Computed values

Formula, Space group, System, Method, Work function [eV]
CuPt(110), P4/mmm, 9.8 Å film, DFT (LDA), 5.63